Calculated properties

crystal  symmetry  system  method  remark  result
monoclinic ZrO2  P21/c  Ta on Zr's site next to interstitial H, charge +1, spin 1/2, about C1 symmetry, nucleus: O with 1 H at 1.92 Å, 1 Ta at 2.06 Å and 2 Zr at 2.10 to 2.17 Å, 2.06 Å from the atom with the most spin  HSE06 hybrid DFT  this charge is never the stable one  net p-electron spin within the atom's projector augmented-wave sphere 0.002 electrons
N diffusion into the Si-terminated IrSi(011) surface  -  cell axes with b < a < c, weakest-bound atom of 5.1 N/nm² adsorbed (4 per cell), the other adatoms kept on the surface, from the most stable surface site into the most stable site within the top 2.15 Å  RPBE on rescaled rev-vdW-DF2 geometries  not checked against measurements; the layer reconstructs the surface, and other reconstructions may be lower; metastable, as a structure with two adatoms bonded lies lower; a whole plane shifted sideways, so it may depend on the slab's size; the saddle leads to a state with another adatom moved  overall ΔE‡ (no ZPE correction) 2.52 eV
amorphous In-Ga-Zn oxide (In:Ga:Zn = 1:3:2)  -  O atom (neighbours Ga at 1.88 Å (which has 4 O), Ga at 1.96 Å (5 O), In at 2.20 Å (5 O), Zn at 2.37 Å (5 O)), defect-free, quenched sample 5, 1 eV broadening, energy scale calibrated to ZnO's measured peak  r²SCAN with half a core hole  not checked against measurements; a learned potential made the glass  peak absorption cross section at the oxygen K edge (1st peak out of 3) 1.07 Mb; σ_peak (O K-edge, 2nd of 3 peaks) 1.01 Mb; O K-edge absorption cross section at the 3rd of 3 peaks 0.91 Mb
BAs  F-43m  compressive loading in the [100] direction, uniaxial stress state  r2SCAN meta-GGA  -  elastic strain energy per atom under a compressive strain of 24% 531.3 meV/atom; elastic strain energy per atom under a compressive strain of 26% 603.2 meV/atom; elastic strain energy per atom under a compressive strain of 28% 676.4 meV/atom; elastic strain energy per atom under a compressive strain of 30% 749.4 meV/atom